Simulation summary

At the r2SCAN+rVV10 level, the reaction Cl* → Cl(g) (desorption of a radical) at a surface As adatom on otherwise clean GaAs(111)B-2×2 (nothing adsorbed on one neighboring As, simulation cell of 1.66 nm²) shows a length of the As-Cl bond before it breaks of 2.25 Å.